GGA-PBEsol run on Si(100)-2×1 saturated with one OH and one H per dimer (OH groups aligned on one side of the row), band of the O-H stretch of hydrogen-bonded OH bonded to Si (one mode per cell) at the reacting site after the step O-H* + Hf(NEtMe)4 → O-Hf(NEtMe)3* + HNEtMe, supercell cross-section 1.2 nm² (remark: not checked against measurements; the product may have lower forms; rough, from few k-points) finished: in-plane infrared intensity Ix + Iy per cell = 1800 km/mol